HfTi<sub>2</sub>Pt<sub>4</sub>Sb<sub>4</sub> (I-42m) was studied in r2SCAN meta-GGA, where its enthalpy of formation equals -0.90 eV atom⁻¹.